First-principles data

formula & system & theory & remark & result \\
\hline
m-HfO$_2$($\bar{1}$11) with surface hydroxyls present as bridging OH (2.3 nm⁻²) and terminal OH (2.3 nm⁻²) & reaction O-H* + MoO2Cl2 → O-MoO2Cl* + HCl at a full inhibitor layer of (dimethylamino)trimethylsilane (bound by SiMe3(NMe2) + H* → SiC3H9* + C2H7N; 3.1 per nm²), 1.31 nm² supercell & r2SCAN+rVV10 & not checked against measurements; from a constrained structure, not a true saddle; the products lie above the transition state & apparent barrier (transition state vs. separated reactants) 0.77 eV; shift of the transition-state energy by the inhibitor, inhibited less uninhibited surface, each at its best site 2.77 eV \\
O-covered TiN(111) (1 ML O in the sites the next N layer would occupy), 1/3 of the O carrying H & reaction O-H* + Ru(cymene)(chd) → O-Ru(cymene)(chd·H)* (Ru(cymene)(chd) = (1,3-cyclohexadiene)(p-cymene)ruthenium), 0.93 nm² supercell & rev-vdW-DF2//r2SCAN+rVV10 & r2SCAN+rVV10 missed its lab check on barriers; a higher saddle may lie on the way; crowded by its periodic images & energy barrier with respect to the adsorbed state 1.32 eV; apparent barrier (transition state vs. separated reactants) 0.14 eV \\